{"compound": "AuAsTe", "space_group": "Cm", "system": "(010) surface, 6.0 Å film", "method": "DFT-PBEsol", "electron affinity [eV]": 4.86}
{"compound": "Cl2Fr4O(100) surface", "space_group": "I4/mmm", "system": "film thickness 8.7 Å", "method": "DFT-PBEsol", "electron affinity [eV]": 1.87}
{"compound": "MgCd3Zn2S6", "system": "(10-10) film, about 12 Å thick ({11-20} on the underlying hexagonal axes), with O for the outermost S", "method": "HSEsol", "electron affinity [eV]": 3.69}
{"compound": "tin germanide SnGe2", "space_group": "Cmcm", "system": "(110) slab, 8.2 Å layer with hydrogen surface passivation", "method": "DFT-HSE06", "electron affinity [eV]": 3.35}
{"compound": "ordered AuBr0.5I0.5", "space_group": "P4_2cm", "system": "2D sheet, 2 layers thick", "method": "HSE06+D3(BJ)", "remark": "doubtful", "electron affinity [eV]": 2.70}
{"compound": "gold gallium sulfide AuGaS2", "space_group": "R-3m", "system": "(11-20) slab, film thickness 5.4 Å", "method": "r2SCAN+D3(BJ)", "remark": "doubtful: the cell's symmetry or starting geometry may have kept it from a lower structure", "electron affinity [eV]": 4.45}
{"compound": "strontium tin fluoride SrSnF6", "space_group": "Fm-3m", "system": "(001) slab, film thickness 13.1 Å", "method": "PBEsol+D3(BJ)", "electron affinity [eV]": 3.99}
{"compound": "Ba2O6SeSr(110) surface", "space_group": "Fm-3m", "system": "film thickness 11.8 Å", "method": "DFT-r2SCAN", "electron affinity [eV]": 2.45}
{"compound": "lithium yttrium arsenide Li3YAs2", "space_group": "P-3m1", "system": "(11-20) slab, film thickness 12.6 Å", "method": "DFT-PBEsol", "electron affinity [eV]": 3.24}
{"compound": "Cd2CuO8P2(001) surface", "space_group": "P-1", "system": "film thickness 19.5 Å", "method": "DFT-r2SCAN", "electron affinity [eV]": 4.91}
{"compound": "Al2AsGaSb2(100) surface", "space_group": "I-4m2", "system": "film thickness 6.4 Å", "method": "TASK", "electron affinity [eV]": 4.53}
{"compound": "half-Heusler ZrNiGe", "space_group": "F-43m", "system": "(110) surface, 4.1 Å film", "method": "rVV10", "electron affinity [eV]": 3.92}
{"compound": "InAlS2", "space_group": "Ima2", "system": "(010) surface, 13.5 Å film", "method": "DFT (LDA)", "electron affinity [eV]": 3.83}
{"compound": "HfSHBr", "system": "In substituting for Hf in a sheet, 1 in 9", "method": "HSEsol", "remark": "doubtful", "electron affinity [eV]": 6.71}
{"compound": "rhodium aluminum sulfide RhAl3S6", "space_group": "R-3", "system": "(11-20) slab, film thickness 6.0 Å", "method": "DFT-PBEsol", "electron affinity [eV]": 5.57}
{"compound": "HgZn4Se2Te3", "space_group": "R3m", "system": "(11-20) surface, 4.2 Å film", "method": "DFT-r2SCAN", "electron affinity [eV]": 3.30}
{"compound": "SC16 GaAs", "space_group": "Pa-3", "system": "(001) surface, 6.9 Å film", "method": "DFT-PBEsol", "electron affinity [eV]": 4.01, "measured": "GaAs (cubic, F-43m): electron affinity 4.07 eV"}
{"compound": "S4SnTe", "system": "Bi on the Sn site (BiSn) in a sheet, site fraction 1/12", "method": "DFT-HSE06", "electron affinity [eV]": 6.31}
{"compound": "cadmium oxide CdO", "space_group": "I4/mcm", "system": "(101) slab, film thickness 8.0 Å", "method": "DFT-r2SCAN", "electron affinity [eV]": 4.55}
{"compound": "Cd4ZnS4Te", "space_group": "I-4m2", "system": "(100) surface, 6.2 Å film", "method": "DFT-HSE06", "electron affinity [eV]": 3.69}
{"compound": "barium molybdenum telluride BaMo3Te3", "space_group": "P6_3/m", "system": "(0001) slab, film thickness 6.8 Å", "method": "DFT-HSE06", "remark": "doubtful", "electron affinity [eV]": 2.83}
{"compound": "CsBr2", "space_group": "I4/mmm", "system": "(110) surface, 10.3 Å film", "method": "DFT-PBEsol", "electron affinity [eV]": 3.52}
{"compound": "BaSrPBr", "space_group": "R3m", "system": "(11-20) surface, 9.0 Å film", "method": "MS0", "electron affinity [eV]": 1.63}
{"compound": "thallium indium iodide Tl4InI5", "space_group": "Immm", "system": "(010) slab, film thickness 13.7 Å", "method": "DFT-r2SCAN", "electron affinity [eV]": 2.66}